Computed values

SnNi3Ge2 [P6/mmm] / PET-OMat-S (machine-learned potential) / bulk modulus 129 GPa
TaAlCu4 [F-43m] / EAM (force field) / bulk modulus 112 GPa
CaPbC4N4S4 [C2] / SevenNet-l3i5 (machine-learned potential) / bulk modulus 24 GPa
InGa2P2As [P1] / PET-OMAD-S+D3(BJ) (machine-learned potential) / bulk modulus 74 GPa
Y2CuAgC [P4/mmm] / MACE-MPA-0 (machine-learned potential) / bulk modulus 75 GPa
SnWS4 [Cm] / rVV10 / bulk modulus 34 GPa
LiBa2AgP2 [P-6m2] / PET-OMAD-S+D3(BJ) (machine-learned potential) / bulk modulus 53 GPa
CaMg2PAs [P3m1] / GGA-PBEsol / bulk modulus 57 GPa
W2Ru3Al3 [P-6m2] / PET-OMat-S (machine-learned potential) / bulk modulus 220 GPa
SrMgPdGe2 [I-4m2] / HSE03 / bulk modulus 69 GPa
AlVGe [P4/nmm] / GGA-PBEsol / bulk modulus 131 GPa
BaSrNi2Si2 [P4mm] / GGA-PBEsol / bulk modulus 26 GPa